tetragonal Ti<sub>2</sub>La<sub>3</sub>N<sub>3</sub>O<sub>4</sub> (I-4m2, no. 119) (-3% (001) biaxial strain) was studied in DFT-PBEsol, where its conduction-band effective mass equals 0.39 m_e.
Ga2Ge2O7 (Fd-3m) was studied in MS2, where its hole effective mass (harmonic mean over directions) equals 1.531 m_e.
HgZnS2 (P3m1) was studied in DFT-PBEsol, where its cell volume per atom equals 22.2 Å3/atom.
orthorhombic SnPbSe<sub>2</sub> (Pmm2, no. 25) (with the lattice vectors of PbSnS<sub>2</sub>) was studied in DFT-PBE, where its minimum optical phonon frequency ω<sub>min</sub> at the Γ point (imaginary modes negative) equals 34.55 cm⁻¹.
hexagonal-diamond germanium (P6<sub>3</sub>/mmc, no. 194) (uniaxial strain ε = +3% along [11-20]) was studied in rev-vdW-DF2, where its strain energy per atom equals 6.797 meV atom⁻¹ and its uniaxial stress σ (positive in tension) equals 3.002 GPa.
hexagonal Cu<sub>5</sub>Ca (P6/mmm, no. 191) (+1.5% (0001) biaxial strain) was studied in DFT-r2SCAN (remark: doubtful), where its strain energy per atom equals 1.868 meV atom⁻¹.
tetragonal AuHf<sub>2</sub> (I4/mmm, no. 139) (-0.75% (001) biaxial strain) was studied in DFT-PBEsol, where its length of lattice vector a equals 3.185 Å, its lattice parameter c equals 11.67 Å, its density equals 15.54 g cm⁻³, its mean distance to the closest neighbouring atom equals 2.941 Å, its shortest Au nearest-neighbour distance equals 2.941 Å and its longest Au–neighbour distance in the first coordination sphere equals 3.185 Å. Measurements on unstrained AuHf2 (C11b, I4/mmm) find a = 3.231, c = 11.606 Å.
Within DFT-PBEsol, rhombohedral Co<sub>3</sub>MoGeSi<sub>3</sub> (R3, no. 146) (at 2 GPa) is found to have a DOS near E<sub>F</sub> (about ±0.2 eV) of 0.736 states/eV per atom.
Within PBE+D3(BJ), SiO2 (Fd-3m) (+1.2% uniaxial strain along [001]) is found to have a conduction-band effective mass of 1.07 m_e. Experimentally, SiO2 (amorphous) has an electron mass of 0.5 m_e (film, tunnelling effective mass, thermally grown thin oxide, Fowler-Nordheim tunnelling).
monoclinic PtCoFe (C2/m, no. 12) was studied in rSCAN, where its calculated E<sub>g</sub> equals 0.00 eV.
cubic CoLi<sub>4</sub>F<sub>7</sub> (F-43m, no. 216) was studied in DFT-PBEsol, where its net magnetization equals 0.33 μB per atom.
tetragonal PbGeO<sub>2</sub>Te (I4mm, no. 107) was studied in r2SCAN+rVV10 (remark: doubtful: it relaxed to a cell whose proportions differ from the given one's by over 8%), where its DOS near E<sub>F</sub> (about ±0.2 eV) equals 0.350 states/eV per atom.